According to HSE06 at r2SCAN's lattice, Mg on Si's site next to O on C's site in 4H-SiC (space group P63mc) (4H polytype, charge -1, Cs symmetry, local vibrational mode: the only one, in a phonon gap) (remark: its lab check passed, but had no case like this) has a harmonic frequency ω of 667 cm^-1.
According to BEEF-vdW on rescaled rev-vdW-DF2 geometries, outward diffusion of O at the Cu(100) surface (the most weakly bound atom of an adsorbed layer of 5.1 O atoms/nm² (3 per cell), with the others left on the surface, from its most stable site 2.15 to 4.3 Å deep to that up to 2.15 Å deep) (remark: not checked against measurements; not the effective barrier, as the route passes a lower minimum that would trap the atom) has a transition-state energy relative to the initial state, excluding zero-point energy of 0.24 eV.
According to r2SCAN+rVV10, the band of the C-O stretch of CO bonded to Ni and Rh (2 modes per cell) at the reacting site after the step Ni(CO)4 → Ni(CO)3* + CO* on bare Rh(111) (1.0 nm² cell) (remark: such values missed their lab check in r2SCAN+rVV10; the product may have lower forms) has a lowest harmonic normal-mode frequency within the band of 1894 cm^-1 and a highest harmonic frequency in the band of 1907 cm^-1.
At the HSE06 ΔSCF on r2SCAN geometries level, an In atom (with a share of the trapped electrons; neighbours O at 2.17, 2.17, 2.25 and 2.33 Å; nearest metal In at 2.91 Å; 2.66 Å from the defect) at an O vacancy holding one H (charge -1; as H on metal; the missing O was bonded to 3 In and 1 Ga; nearest metals In at 1.9 Å, In at 2.0 Å, Ga at 2.1 Å, In at 2.7 Å and Ga at 3.7 Å) in amorphous In-Ga oxide (In:Ga = 3:1) (remark: not checked against measurements; a learned potential made the glass; it may ionize in a larger cell; metals trap two of the electrons, and in HSE06 such forms are almost never as stable as charge +1; without the cell's charged background, about 0.2 eV higher per unit of positive charge) shows an EB(In 3d) − ⟨EB(In 3d, defect-free film)⟩ of -0.39 eV.
According to DFT-PBEsol, an Al adatom on Hf(0001) has a nearest-neighbour distance to Hf at the saddle point for the most facile hop of 2.74 angstrom, a vertical distance above the clean surface's outermost atom at the saddle of the minimum-barrier hop of 2.11 angstrom and an absolute Hirshfeld spin moment of the adatom at the saddle point of the easiest hop of 0.00 μB.
According to harmonic transition-state theory on optB88-vdW//rev-vdW-DF2, the reaction Ru(EtCp)2* → Ru(EtCp)* + (EtCp)* on Ru(0001) precovered with 3.8 CO per nm² (1.59 nm² cell) (remark: the same calculation in rev-vdW-DF2 missed its lab check on clean surfaces' barriers; the saddle is mainly another motion than the bond's breaking; may be too fast, as any rise to the separated fragments isn't counted) has a log10 of the forward rate coefficient in s⁻¹ at 200 °C of -0.3, a log10 of the forward rate coefficient in s⁻¹ at 300 °C of 2.0 and a log10 of the forward rate coefficient in s⁻¹ at 400 °C of 3.5.
At the hybrid DFT (HSE06) level, the (Al_Y–Hᵢ) defect complex in cubic yttrium oxide (space group Ia-3) (charge +2, spin 1/2, on the Y site with 6 O at a mean 2.28 Å, about C1 symmetry, nucleus: Al with 4 O at 1.80 to 1.82 Å, part of the defect, 3.09 Å from the atom with the most spin) (remark: the sign means little, as η is near 1) shows a quadrupole coupling constant CQ(²⁷Al) of 5.91 MHz and an asymmetry of the EFG tensor of 0.93.
According to rev-vdW-DF2, Si-terminated tetragonal WSi₂(112) with one W atom 3.1 Å below the surface replaced by C (optimized geometry has C off its nominal site) (remark: a host atom moved far off its site; metastable, as a structure with a displaced host atom lies lower) has a nearest-neighbor C–W distance of 2.34 angstrom.
According to PBEsol at r2SCAN's lattice, interstitial O in MgO (space group Fm-3m) (charge -2, Td symmetry, local vibrational mode: the only one, 3-fold degenerate) (remark: its lab check passed, but had no case like this) has a harmonic frequency ω of 813 cm^-1.
At the r2SCAN+rVV10 level, the Re_n cluster (n = 6) on a clean wurtzite ZnO(10-10) slab (most stable three-dimensional or standing geometry) shows a shortest Re-Re internuclear distance in the cluster of 2.26 angstrom, a nearest-neighbour distance to surface O of 2.01 angstrom, an overall charge state of the cluster from Bader charge analysis of 1.34 e, a ms of the cluster (Hirshfeld, net) of 2.0 μB and a cluster–support adhesion energy, E_adh (gas-phase cluster fixed in the adsorbed geometry as reference, positive for binding) of 9.13 eV.
According to hybrid DFT (HSE06), an O vacancy with added NH near the interface of orthorhombic HfO₂(100) on amorphous SiO₂ (within orthorhombic-phase HfO₂ at a distance of 0.7 Å from interface 1) (remark: one site in one model; a metastable level; this method missed its lab check) has a (+1/0) charge transition level above the VBM of orthorhombic HfO₂ of 2.00 eV.
At the PBEsol on HSE06 geometries level, the (Au_Si–Ga_Si) defect complex in diamond cubic silicon (charge -1, spin 1/2, about Cs symmetry, nucleus: Si with 3 Si at 2.32 to 2.37 Å and 1 Au at 2.39 Å, with the most spin, mean of 2 alike) (remark: the isotropic part lacks core polarization) shows a Fermi-contact hyperfine coupling a for silicon-29 of -73.8 MHz and a ²⁹Si anisotropic hyperfine parameter b (with A∥ = a + 2b) of -17.7 MHz.
At the rev-vdW-DF2 level, an ordered monolayer of the carboxylic acid C7H5F9O2 (R-COOH → RCOO* + ½ H2, R = 1H,1H,2H,2H-perfluorohexyl) on pristine (110) facet of W (2.83 molecules/nm², 1 per cell) (remark: a carboxylate has bent over, and binds through its carbon too) shows a tail gauche bond count of 0 per cell, an average number of molecule–surface bonds of 6 per molecule, a mean molecule–substrate oxygen–tungsten bond distance of 2.18 angstrom and a mean molecule–substrate carbon–tungsten bond distance of 2.48 angstrom.
According to rev-vdW-DF2, the reaction H2* → 2 H* on Al-terminated Al3Ta(110) precovered with 15.8 Ta per nm² (1.4 nm² cell) (remark: this method missed its lab check on clean surfaces' barriers; an adsorbed state may be short-lived; it may split as it lands) has a transition-state energy relative to the adsorbed reactant of 0.02 eV.
According to HSE06+D3(BJ), an O vacancy with 2 N in place of 2 O beside it near the interface of amorphous HfO2 on monolayer WSe2 (a-HfO₂ side of interface 1, d = 2.0 Å) (remark: one site in one model; the defect moves or rebonds away from this site; this method missed its lab check) has a Fermi contact coupling of 14N at the atom carrying the most spin, charge state +1 of 15.2 MHz.
At the HSE06 on r2SCAN geometries level, an O atom (bonded to 1 Ga and 2 Zn; to 1 Ga and 3 Zn without the defect; 3.37 Å from the defect) at an O vacancy (charge +2; the missing O was bonded to 4 Zn; nearest metals Zn at 2.0 Å, Zn at 2.2 Å, Zn at 2.6 Å, Zn at 2.9 Å and Zn at 3.3 Å) in a-GaZnO (Ga:Zn = 1:5) (remark: such values missed their lab check; a learned potential made the glass; the sign means little, as η is near 1) shows a ¹⁷O quadrupole coupling constant (C_Q) of -4.97 MHz.